r²SCAN+U run on NiCuF5 (P-1) finished: calculated min. direct gap = 1.12 eV
r2SCAN meta-GGA run on Rh4CaBaP4 (P4/mmm) finished: magnetic moment = 0.00 μB per atom
GGA-PBE run on AgCsSe (Cmcm) finished: atomic volume = 39.0 Å3/atom
HSE06, on the structure from r²SCAN, of the electrons alone, at long wavelengths run on LiAlC2N4 (C2/m) finished: n_HSE06 = 1.848, HSE06 birefringence = 0.582
HSE06 hybrid DFT run on KMgSb (P4/nmm) finished: magnetic moment = 0.00 μB per atom
r²SCAN+U run on BaDy2NiO5 (Immm) finished: current spin polarization along the optimal direction = 0.0 %, maximum altermagnetic spin splitting = 0.00 eV, average altermagnetic spin splitting = 0.000 eV
r2SCAN meta-GGA run on FeMgCaF6 (P312) finished: D_calc = 3.34 g/cc, formation energy with respect to competing phases = 39 meV/atom, cohesive energy = 4.97 eV per atom
r²SCAN+rVV10 run on NbCoTe2 (P21/c) finished: D_calc = 7.42 g/cc, formation energy with respect to competing phases = 76 meV/atom, cohesive energy = 4.57 eV per atom, N(E_F) = 0.47 per eV per atom